DFT results

With DFT-r2SCAN, we obtain for neutral B at an interstitial site in rhombohedral Mg4Au3Bi in R-3m, #166 (32-atom cell, chemical potentials of the pure elements) a formation energy of 2.2 eV.

Calculations on monoclinic Hf3Ni2Ge4 in C2/m, #12 with PET-OMat-S (machine-learned potential) yield an elastic-constant Debye temperature T_D of 277.9 K.

Calculations on a Hf substitutional on Ga in tetragonal Ga2S2Te in I41md, #109 (substitution level 1/16) with DFT-PBEsol (remark: doubtful) yield a net spin magnetization integrated over the cell of 0.237 Bohr magnetons and a maximum site-projected spin moment of 0.047 Bohr magnetons.

With rVV10, we obtain for a sheet of YBiO2I2 in P4mm (1 layer) a ΔE_f of -2.1 eV atom⁻¹.

With DFT-HSE06, we obtain for a neutral O vacancy (next to 2 Ga and 1 Ge) in Sc2Ga2GeO8 in C2/m (26-atom cell) a calculated max. energy gap near E_F of 2.400 eV and a calculated electronic gap between occupied and empty levels of 2.400 eV.

With DD-r2SCANH, we obtain for a neutral Sn vacancy in orthorhombic SrPbSn2O6 in Imm2, #44 (periodic cell with 30 atoms) a calculated electronic gap between occupied and empty levels of 1.708 eV.

With DFT-PBEsol, we obtain for a neutral P vacancy (site 1 of 2) in Ga3NPAs in P3m1 (48-atom cell) (remark: doubtful) a net spin magnetization integrated over the cell of 0.333 Bohr magnetons and a maximum site-projected spin moment of 0.031 Bohr magnetons.

Calculations on a neutral H interstitial in VMo3N4 in P-6m2 (32-atom cell) with DFT-HSE06 yield a density of states within about 0.4 eV of the Fermi energy of 0.281 states/eV per atom.

With DFT-PBEsol, we obtain for the (10-10) facet of trigonal Zr2Ni4GaSb in P-3m1, #164 (7.1 Å thin film) a vacuum work function of 3.9 eV.

Calculations on a S substitutional on O (site 2 of 2) in rhombohedral Y3ScO6 in R-3, #148 (substitution level 1/24) with DFT-r2SCAN yield a substitutional energy of 3.2 eV.

Calculations on the (11-20) facet of rhombohedral PtAg2Cu4 in R3m, #160 (4.1 Å thin film) with DFT-HSE06 (remark: doubtful: it includes the strain energy of another functional's geometry) yield a surface energy γ of 1.3 J/m².

Calculations on a neutral K vacancy in cubic K2NiPbN6O12 in Fm-3, #202 (44-atom cell, chemical potentials of the pure elements) with vdW-DF-cx (remark: doubtful: it includes the strain energy of another functional's geometry) yield a formation energy of 4.0 eV.

With HSE12, we obtain for hexagonal LuIrSn in P-62m, #189 a calculated E_gap of 0.0 eV.

With DFT-HSE06, we obtain for In substituting for Sn in a sheet of SnO2 (1 in 12) a calculated max. energy gap near E_F of 3.483 eV, a net spin magnetization integrated over the cell of 1 Bohr magnetons and a maximum site-projected spin moment of 0.148 Bohr magnetons.

Calculations on the (10-10) surface of Pd5AgSn3 in P63/mcm (13.7 Å film) with r2SCAN+rVV10 (remark: doubtful) yield a density of states within about 0.2 eV of the Fermi energy of 0.371 states/eV per atom.

Calculations on monoclinic LaHO2 in P21/m, #11 with PBE0 yield a calculated E_gap of 6.2 eV.

Calculations on tetragonal Rb2CdSnTe4 in I-42m, #121 with DFT (LDA) yield an average electron effective mass of 0.34 mₑ.

Calculations on a Pb substitutional on Li (4-fold site) in rhombohedral Li8IrO6 in R-3, #148 (x_Pb = 12.5%) with BLYP yield a net spin magnetization integrated over the cell of 0.000 Bohr magnetons and a maximum site-projected spin moment of 0.000 Bohr magnetons.

With r2SCAN+D3(BJ), we obtain for tetragonal Ti5Zn2Al in I4/mmm, #139 a density of states within about 0.2 eV of the Fermi energy of 0.983 states/eV per atom.

Calculations on the (001) facet of cubic V4AgTe8 in F-43m, #216 (5.4 Å thin film) with DFT (LDA) (remark: doubtful: it includes the strain energy of another functional's geometry) yield a surface energy γ of 0.5 J/m².

With DFT-PBEsol, we obtain for rhombohedral YSc4Al3N8 in R3m, #160 a Voigt–Reuss–Hill shear modulus of 146.7 GPa, a polycrystalline Young's modulus (Hill) of 359.1 GPa, an elastic constant C11 of 418.6 GPa, an elastic constant C12 of 128.2 GPa and an elastic constant C13 of 95.53 GPa.

With BEEF-vdW, we obtain for monoclinic Co3Ni2ZnSi9 in C2/c, #15 (two solute atoms far from each other) a density of states within about 0.4 eV of the Fermi energy of 0.320 states/eV per atom.

With DFT-HSE06, we obtain for a neutral O vacancy (site 4 of 5) in monoclinic Na2UTe2O10 in C2/m, #12 (periodic cell with 30 atoms) a calculated max. energy gap near E_F of 3.023 eV and a calculated electronic gap between occupied and empty levels of 3.023 eV.

Calculations on Pt substituting for Pb (site 2 of 2) in Pb3O4 in Pbam (1 in 12) with DFT-PBEsol yield a substitutional energy of 2.4 eV.

Calculations on a neutral Sc vacancy in tetragonal ScNi2Zn in P4/mmm, #123 (periodic cell with 32 atoms) with HSE12 yield a density of states within about 0.4 eV of the Fermi energy of 0.273 states/eV per atom.

With SOGGA, we obtain for the (010) facet of monoclinic Pd4CuSn in C2/m, #12 (8.6 Å thin film) a density of states within about 0.2 eV of the Fermi energy of 0.466 states/eV per atom.

With PET-OMAD-S (machine-learned potential), we obtain for InGa2P2Sb in Cm an elastic-constant Debye temperature T_D of 291.7 K.

With DFT-HSE06, we obtain for the (11-20) facet of trigonal PbRuTeO6 in P312, #149 (7.9 Å thin film) a calculated E_gap of 0.7 eV.

With DFT-r2SCAN, we obtain for monoclinic MoSn3S4Te4 in Cm, #8 a density of states within about 0.4 eV of the Fermi energy of 0.472 states/eV per atom.

With DFT (LDA), we obtain for Zn3Al3Ga2 in R-3m a ΔE_f of 0.0 eV atom⁻¹.

Calculations on the (110) facet of tetragonal Mg2SeTe in P4/mmm, #123 (8.6 Å thin film) with HSEsol yield a conduction band minimum below the vacuum level of 3.9 eV.

Calculations on a Mg substitutional on Ti in r-TiAl2 (x_Mg = 25%) with DFT-PBEsol yield a density of states within about 0.4 eV of the Fermi energy of 0.436 states/eV per atom.